Simulation summary

[RPBE//r2SCAN+rVV10] F-covered amorphous SiO2 (4.1 F atoms/nm²), etch step (*O)SiF3 + Cl(g) → *O• + SiClF3(g) (Cl• breaking the last Si-O back bond, from the Si side; once the site has reacted with 1 HF), 1.45 nm² cell, Si site starting with 1.56, 1.56 and 1.57 Å bonds to F and one 1.60 Å bond to O (remark: not checked against measurements; one patch of a glass that a learned potential made; one site of one small amorphous model; the surface is metastable, as it has a lower form; without the halogen atom's spin-orbit coupling): ΔE_ads before reaction (negative if bound) = 0.11 eV, reaction energy at infinite separation of both reactants and products = 0.74 eV, energy of the adsorbed products relative to the separated reactants, before desorption = 0.92 eV
[r2SCAN+rVV10] hydrogen-terminated GaN(000-1) surface, reaction AlCH3(g) + H* → AlH(CH3)* (insertion in a surface bond) at a surface N atom, H adatoms at 0.75 per surface atom, 1.05 nm² cell (remark: not checked against measurements): adsorption energy of the reactant before it reacts (negative values mean binding) = -1.79 eV, reaction energy ΔE, separated reactants → product = -3.03 eV
[RPBE//r2SCAN+rVV10] TiN(100) clean surface, reaction SiH2Cl2 → SiH2Cl* + Cl* (dissociative adsorption), slab model with a 1.16 nm² lateral cell (remark: not checked against measurements; its electronic state is in doubt): adsorption energy of the reactant before it reacts (negative values mean binding) = -0.26 eV, reaction energy ΔE, separated reactants → product = -0.31 eV, E(product, best site found) − E(separated reactants) = -0.71 eV
[HSE06-D3(BJ)//r2SCAN+rVV10] GaN(10-10), clean except for one Mg in the nearest like top site not bonded to the site, reaction NH3(g) + CH3* → NH2* + CH4(g) (exchange with a surface group; the molecule's H atom bonds to the surface group's C atom, and the rest of the molecule stays on the surface) at a surface Ga atom, neighbouring N atom carrying H, lateral cell area 1.32 nm² (remark: not checked against measurements): adsorption energy of the reactant before it reacts (negative values mean binding) = -1.62 eV, E_rxn (separated products vs. separated reactants) = -0.45 eV, E(adsorbed products) − E(separated reactants), before desorption = -0.88 eV, product desorption energy = 0.43 eV
[rev-vdW-DF2//r2SCAN+rVV10] clean α-Al2O3(1-102) surface, etch step CH3Cl(g) → CH3 (on 1 O) + Cl (on 1 Al) (CH3Cl breaking its C-Cl bond), simulation box with 1.22 nm² in-plane area (remark: not checked against measurements): ΔE_ads prior to reaction (< 0 when bound) = -0.71 eV, ΔE (separated reactants → product) = -1.07 eV
[r2SCAN+rVV10] Si(100)-(2×1), with one H on each dimer atom, reaction Si-H* + GaEt3 → Si-Et* + GaHEt2 (ligand's swap with surface hydrogen), 1.18 nm² cell (remark: not checked against measurements): ΔE_ads of the pre-reaction complex (negative when bound) = -0.63 eV, energy of reaction ΔE_r (reactants and products both separated) = -0.21 eV, net energy change from isolated reactants to isolated products at the most favorable site examined = -0.27 eV, energy of reaction with all products still adsorbed, relative to the isolated reactants = -0.66 eV, gaseous product desorption energy = 0.45 eV
[HSE06-D3(BJ)//r2SCAN+rVV10] unterminated amorphous InGaZnO4, reaction AlMe2(OiPr) → AlMe(OiPr)* + Me* (dissociative adsorption), simulation box cross-sectional area: 1.16 nm2 (remark: not checked against measurements; one patch of a glass that a learned potential made): ΔE_ads of the pre-reaction complex (negative when bound) = -3.41 eV, product energy relative to the isolated reactants = -3.10 eV, ΔE_r (separated reactants → product) at the best site found = -4.56 eV
[RPBE//r2SCAN+rVV10] Re(0001) clean surface, reaction SiH2Cl2 → SiH2Cl* + Cl* (dissociative adsorption), slab model with a 1.05 nm² lateral cell (remark: not checked against measurements): adsorption energy of the reactant before it reacts (negative values mean binding) = -1.55 eV, reaction energy ΔE, separated reactants → product = -2.01 eV